First-principles data

Mg₂Ni₃Ge (space group R3̄m) by r2SCAN+rVV10 -> density 6.19 g/cm³, energy above competing phases -55 meV/atom, cohesive energy 4.08 eV/atom, states at Fermi level 0.37 per eV per atom